Task: estimate the HSE06 ΔSCF result for a Si atom (bonded to 4 O at 1.59 to 1.64 Å; 4.6 Å from the defect's centre; 5.4 Å into the amorphous SiO2 from the other interface) at interstitial H (charge +1; 4.8 Å into the amorphous SiO2 from the interface) in a stack of SiO$_{2}$ on (001) silicon under 1.5% in-plane biaxial compression (remark: atoms' shifts narrowly missed their lab check; one small model of the interface; the frozen core made Si's shifts 12% too large in test molecules).
Answer: Si 2p chemical shift relative to the same atom in the absence of the defect 0.71 eV